- ordered PbSe₀.₂₅S₀.₇₅ [Pm-3m, cubic], +2.4% biaxial strain in the (001) plane: PET-OMat-S (machine-learned potential) volume 29.0 Å³ per atom
- GaAlN2 [Cm], -2% biaxial strain in the (001) plane: GGA-PBE mean electron mass 0.25 electron masses
- AgAu4In [P-6m2]: GGA-PBEsol energy of formation -0.07 eV per atom
- HfNiPb5 [P4/mmm]: MACE-MPA-0 (machine-learned potential) energy of formation 0.25 eV per atom
- EuPdCdCu [F-43m, cubic]: rSCAN mean Fermi velocity 2.704 10⁵ m/s, largest spin moment on one atom 6.419 μB
- SrSnO₂ [P4mm, tetragonal]: rVV10 (remark: without LO-TO splitting) top optical phonon 364 cm⁻¹
- GeZnSSe [P-6m2, hexagonal]: HSE03 (remark: doubtful: the step to a band edge, which was taken from another method's bands, may not hold here) theoretical smallest direct gap 0.828 eV
- In₄PbTe₃ [I4/mcm, tetragonal]: r²SCAN volume 31.4 Å³ per atom